Simulation summary

Within vdW-DF3-opt2, the (100) surface of Sr2Ca2SbBiO in I4mm (4.8 Å film) is found to have a computed min. direct gap of 0.439 eV. Within r²SCAN+SOC, a neutral Pd vacancy defect (12-fold site) in tetragonal Pd5HgP in P4/mmm, tetragonal (28-atom simulation cell) is found to have a DOS within ~0.4 eV of E_F of 0.382 states/eV per atom. monoclinic Cd2Zn8Se3S5Te2 in C2, monoclinic was studied in LDA, where its average electron effective mass equals 0.10 mₑ. A neutral In vacancy (site 1 of 2) in YScIn2N4 in P2/m (32-atom cell) was studied in r²SCAN+D3(BJ), where its total spin moment per cell equals 3 Bohr magnetons and its max. atomic spin moment m_s equals 0.368 Bohr magnetons.